Computed values

| crystal | symmetry | functional | calculated minimum direct band gap [eV] |
|---|---|---|---|
| monoclinic Y2Th2GeTe5 | #10 | HSE | 0.60 |